Simulation summary

Calculations on the (001) surface of CaNi2P2 in I4/mmm (ending in Ca over P) with r²SCAN yield a work function Φ of 2.36 eV. Calculations on the Hf2Ni3Si4(010) surface in Cmce (outermost layer Ni, subsurface Si) with r²SCAN yield a work function Φ of 4.47 eV. With r²SCAN, we obtain for the Mg2CoRh5B2(110) surface in P4/mbm (outermost layer MgRh2, subsurface B) a work function Φ of 4.52 eV. With r²SCAN, we obtain for the Li3Ta12O31(100) surface in Pm (outermost layer O, subsurface Ta2O2) a work function Φ of 5.65 eV.